Calculated properties

compound	space group	case	theory	result
Li3Ni2Ga3O8	R-3m	-	r²SCAN	largest atom-resolved magnetic moment 1.57 μB; Js 0.00 T; lowest energy among non-FM spin configurations, referenced to FM -192 meV per magnetic atom
MnThSe3	#63	-	r2SCAN+rVV10	ρ 7.32 g/cc; energy relative to competing phases -1 meV per atom; E_coh per atom 5.20 eV/atom
BaIn2Te4	#66	-	r2SCAN+rVV10	reaction energy for loss of solid Te 0.73 eV per Te atom; relative mass loss Δm/m0 for the first Te removal step 14.5 %
beta-YAl3	-	-	r²SCAN	shear modulus μ 55.4 GPa; E 134 GPa
Li2AuO2	#139	-	r²SCAN	ρ 7.86 g/cc; energy relative to competing phases 126 meV per atom; E_coh per atom 3.73 eV/atom; electronic density of states at the Fermi level N(EF) 0.35 per eV per atom
Tl3SbS3	#160	-	r²SCAN	ρ 6.79 g/cc; energy relative to competing phases -8 meV per atom; E_coh per atom 2.96 eV/atom
Fe2AlB2	#127	transition: Curie	PBE linear response	linear-response Curie–Weiss temperature ΘCW 827 K; width of the magnon spectrum calculated by linear response 818 meV
GdScTa2B6	#31	-	r²SCAN	largest atom-resolved magnetic moment 7.04 μB; Js 0.75 T; absolute DOS spin polarization at EF 21 %; lowest energy among non-FM spin configurations, referenced to FM 5 meV per magnetic atom